Computed values

Crystal; System; Method; Remark; Result
supported Mo_4 cluster on bare m-WO₃(001); most stable configuration found, no reaction with the surface; PBEsol; "the same calculation in r2SCAN+rVV10 missed its lab check; an atom lies within the surface"; "energy per atom relative to the bulk metal 1.59 eV; binding energy per atom against free atoms (positive if bound) 5.52 eV; energy to split into adsorbed clusters of 2 and 2 atoms 0.66 eV"
cluster of 5 Pd atoms on a MoTe₂ monolayer; most stable configuration found, no reaction with the surface; r2SCAN+rVV10; "this method missed its lab check; this method wrongly makes the bulk metal magnetic"; energy per atom relative to the bulk metal 1.36 eV
a 3-atom Ag cluster on α-cristobalite SiO2(101) with 2.4 OSiMe3 and 2.4 OH per nm²; lowest form found, unreacted with the surface; rev-vdW-DF2; "the same calculation in r2SCAN+rVV10 missed its lab check; may include a change of the surface itself; an atom lies within the surface"; "energy per atom relative to the bulk metal 1.58 eV; binding energy per atom against free atoms (positive if bound) 1.19 eV"
cluster of 4 niobium atoms on the otherwise adsorbate-free (110) face of rutile TiO₂; most stable configuration found, no reaction with the surface; rev-vdW-DF2; "the same calculation in r2SCAN+rVV10 missed its lab check; rests on an intact structure that is metastable against reacting with the surface; a cluster changed between flat and heaped in this method; depends on the slab's thickness"; "energy per atom relative to the bulk metal 1.23 eV; energy to split into adsorbed clusters of 2 and 2 atoms 1.87 eV"
Pd_3 on bare Si(100)-p(2×2) with tilted (buckled) dimers; most stable configuration found, no reaction with the surface; r2SCAN+rVV10; "this method missed its lab check; rests on an intact structure that is metastable against reacting with the surface; this method wrongly makes the bulk metal magnetic; the flat form isn't level"; energy per atom relative to the bulk metal 0.00 eV
Pd_3 cluster on clean Si-Co-Si-trilayer-terminated CoSi₂(111); most stable configuration found, no reaction with the surface; RPBE; "the same calculation in r2SCAN+rVV10 missed its lab check; this method wrongly makes the bulk metal magnetic"; energy per atom relative to the bulk metal -0.55 eV
a 4-atom Co cluster on bare α-MoO3(010); lowest form found, unreacted with the surface; PBEsol; "the same calculation in r2SCAN+rVV10 missed its lab check; may include a change of the surface itself; an atom lies within the surface; the flat form isn't level"; "energy per atom relative to the bulk metal 1.16 eV; binding energy per atom against free atoms (positive if bound) 4.66 eV; energy to split into adsorbed clusters of 2 and 2 atoms -0.06 eV"
Ta_2 on bare Ge(100)-p(2×2) with tilted (buckled) dimers; lowest-energy structure found, surface reactions included; rev-vdW-DF2; "the same calculation in r2SCAN+rVV10 missed its lab check; an atom lies within the surface; the lowest form lies wholly beneath the top layer; it reacts with the surface, and a lower structure may well be missing"; energy per atom relative to the bulk metal 1.08 eV
Zn_5 cluster on the clean TiN(100) surface; most stable configuration found, no reaction with the surface; RPBE; "the same calculation in r2SCAN+rVV10 missed its lab check; a larger cell may hold a lower, longer shape"; "energy per atom relative to the bulk metal 0.58 eV; binding energy per atom against free atoms (positive if bound) 0.16 eV; energy to split into adsorbed clusters of 3 and 2 atoms 0.33 eV"
supported Mo_6 cluster on bare m-ZrO₂(1̄11); most stable configuration found, no reaction with the surface; rev-vdW-DF2; the same calculation in r2SCAN+rVV10 missed its lab check; "energy per atom relative to the bulk metal 2.15 eV; binding energy per atom against free atoms (positive if bound) 4.60 eV; energy to split into adsorbed clusters of 4 and 2 atoms 3.14 eV; energy to split into adsorbed clusters of 3 and 3 atoms 3.66 eV"